Calculated properties

With DD-PBE0 on HSE06 geometries, we obtain for Pt at a substitutional site next to Sn at a substitutional site in diamond cubic Si (Fd-3m, No. 227) (charge +1, spin 1/2, about Cs symmetry, nucleus: Si with 4 Si at 2.34 to 2.36 Å, 6.14 Å from the atom with the most spin, mean of 2 alike) an atomic spin population (Voronoi partitioning) of 0.037 electrons.

With optB88-vdW on rev-vdW-DF2 geometries, we obtain for an ordered monolayer of the phosphonic acid C7H9O3P (R-PO(OH)2 → RPO3H* + ½ H2, R = benzyl) on pristine W(110) (3.54 molecules per nm², 1 per cell) (remark: this kind of calculation missed its lab check; such changes were mostly too negative; noisy by about 0.05 eV) a work function change upon coating of -2.53 eV.

With ωB97M-V/C-PCM//B3LYP-D4, we obtain for the aqueous cleavage of the Al-O bond of AlF2(H2O)-OAl(OH)2(H2O) (a cluster model of Al2O3) by acid hydrolysis with H3O⁺ (3 further explicit waters, etchant at 1 mol/L, hydrolysis) (remark: this method missed its lab check; the change with temperature is unreliable; the metal has fewer neighbors than in many solids, so may react far more easily than its film; the metal may hold too few waters; ωB97M-V's barriers on metals are below measured ones; forms with a further bridge, which can be much lower, were left out) a decadic logarithm of the Eyring–Polanyi rate per bond in s⁻¹ at 80 °C with etchant at 1 mol dm⁻³ of 6.8 and a decadic logarithm of the Eyring–Polanyi rate per bond in s⁻¹ at 160 °C with etchant at 1 mol dm⁻³ of 8.0.

Calculations on interstitial C in HfB2 (P6/mmm) (most stable site, C next to 2 B, C taken from CH4 with release of H2) with PBEsol on rescaled r²SCAN geometries (remark: not checked against measurements) yield an E_sol (no ZPE) of 6.59 eV and a ZPE-corrected solution energy (ZPE from r2SCAN) of 6.09 eV.

Calculations on C_O with added H near the a-HfO2/a-In3GaZn2O8 interface (0.5 Å into the amorphous In3GaZn2O8 from interface 1) with HISS (remark: one site in one model; not checked against measurements) yield a binding energy Eb referenced to an isolated H atom, positive for a bound state, with the defect charge unchanged at -1 of 4.19 eV.

With DFT-r2SCAN, we obtain for an O atom (bonded to 1 In and 3 Ga at 1.83 to 2.60 Å) in amorphous oxide of In and Ga in the atomic ratio 1:2 (defect-free, quenched sample 4) (remark: such values missed their lab check; a learned potential made the glass; the sign means little, as η is near 1) an oxygen-17 quadrupolar coupling C_Q of 2.75 MHz and a η (EFG) of 0.93.

Calculations on a Ga atom (bonded to 4 O at 1.79 to 1.92 Å; 2.3 Å from the defect's centre; 2.0 Å into the amorphous InGa3Zn2O8 from the interface) at an O vacancy with added 2 F (charge 0; 2.4 Å into the amorphous InGa3Zn2O8 from the interface) in a stack of a-HfO2 on a-InGa3Zn2O8 with HSE06 ΔSCF (remark: atoms' shifts narrowly missed their lab check; one small model of the interface) yield a Ga 2p core-level shift with respect to the mean binding energy in the interior of a-InGa3Zn2O8 without the defect of -0.17 eV.

With DFT-r2SCAN, we obtain for antipolar orthorhombic (Pbca) HfO2 with Gd on 6.25% of the cation sites and compensating vacancies on 1.56% of the O sites (clamped to the polar phase's (001) plane at +1% biaxial strain, in its own lowest orientation, one quasi-random Hf30Gd2O63 cell) (remark: not checked against measurements) an energy relative to the polar orthorhombic Pca2_1 film of -14.8 meV per formula unit.